Formula & Space group & Method & Remark & Result \\
\hline
trigonal WSSe & P-3m1, no. 164 & PET-MAD-S 1.6+D3(BJ) (machine-learned potential) & - & mean atomic volume 19.3 Å^3/atom \\
cubic Fe4Co3NiAl8 & Pm-3m, no. 221 & GGA-PBE & - & mean atomic volume 11.7 Å^3/atom \\
hexagonal YMn6SnSi3Ge2 & P-6m2, no. 187 & r²SCAN & doubtful: it includes the strain energy of another functional's geometry & formation enthalpy -0.27 eV per atom \\
Hf2CoCu & P4/mmm & GGA-PBE & - & DOS within ~0.4 eV of EF 0.872 states/eV per atom \\